DFT (r2SCAN) gives Ga2AlSb3 (No. 8) (ordered variant in Imm2) a total-energy difference E − E(ordered Cc) of 0.052 meV/atom.

PBEsol+D3(BJ) gives MgZn3O4 (No. 6) (remark: doubtful: it includes the strain energy of another functional's geometry) a total-energy difference E − E(ordered Cc) of 0.022 meV/atom.

DFT (r2SCAN) predicts that Cu2GeSe3 (No. 8) (remark: doubtful: it includes the strain energy of another functional's geometry) has a total-energy difference E − E(ordered Cc) of 65.45 meV/atom.

PET-MAD-S 1.6 (machine-learned potential) gives Nb2AsP (No. 8) a total-energy difference E − E(ordered Cc) of 5.957 meV/atom.

BLYP gives TaNb2P3 (No. 43) a total-energy difference E − E(ordered Cc) of 0.040 meV/atom.

hybrid DFT (HSE06) predicts that YGaAlN3 (No. 8) (remark: doubtful: it includes the strain energy of another functional's geometry) has a total-energy difference E − E(ordered Cc) of 1.646 meV/atom.

DFT-PBE predicts that ScInAlN3 (No. 4) has a total-energy difference E − E(ordered Cc) of 0.115 meV/atom.

MACE-MPA-0 (machine-learned potential) gives TiMoN2 (No. 164) (25% unlike-species pairs, P-3m1 ordering) a total-energy difference E − E(ordered Cc) of -31.25 meV/atom.